DFT results

* InGaN2 in I-42d, native Ga interstitial (Ga_i), assuming phase equilibrium with the bulk decomposition products: r2SCAN with HSE06 band edges (remark: further charges may be stable) formation energy for E_F in the middle of the band gap 2.83 eV
* Al4CO4 in Cmc2_1, C vacancy (V_C), growth conditions most conducive to defect formation: r2SCAN with HSE06 band edges (remark: further charges may be stable) formation energy for E_F in the middle of the band gap 3.55 eV
* Zn2TeSe in I-42d, Zn vacancy (V_Zn): HSE06 hybrid DFT (remark: further charges may be stable) (-1/-2) CTL above the VBM 0.71 eV, (-1/-2) CTL below the CBM 1.57 eV
* BiB2O4F in P3_2, Pb replacing Bi (Pb_Bi): r2SCAN with HSE06 band edges number of unpaired spins in charge state +1 0.00, number of unpaired spins in charge state 0 1, number of unpaired spins in charge state -1 0.00
* TiSn3O8 in Immm, (001) surface, terminated by 2 O, with TiSn3O4 beneath, from the bulk band edges: r2SCAN meta-GGA CBM depth below vacuum 5.25 eV
* Ag2CdSnS4 in I-42m, Sb on Sn's site: r2SCAN+rVV10 with HSE06 band edges emission linewidth at room temperature for hole capture by the 0 charge state 0.32 eV
* CrAsO4 in Pnma, (010) surface, ending in half a plane of Cr over O: r2SCAN+U outward relaxation of surface Cr atoms relative to the slab center -0.31 angstrom
* orthorhombic Ca3AsN, N-on-As antisite (N_As): r2SCAN with HSE06 band edges number of unpaired spins in charge state 0 0.00, number of unpaired spins in charge state -1 1
* Mg2SnGeN4 in Pmn2_1, Al replacing Ge (Al_Ge): r2SCAN with HSE06 band edges (remark: further charges may be stable) (0/-1) CTL above the VBM 0.91 eV, (0/-1) CTL below the CBM 1.82 eV
* TbCo4B in P6/mmm, (10-10) surface, Tb2Co2-terminated, with CoB beneath: r2SCAN meta-GGA WF 3.62 eV
* alpha-quartz SiO2 in P3221, Hf on Si's site next to interstitial O: r2SCAN meta-GGA (0/-1) CTL above the VBM 2.54 eV, (-1/-2) CTL above the VBM 3.58 eV
* KNbOBr4 in C2: r2SCAN+rVV10 exfoliation energy 13.8 meV Å⁻², layer exfoliation energy (ΔE_exf) 60 meV/atom, IE (monolayer) 7.40 eV, E_vac − E_CBM (monolayer) 5.37 eV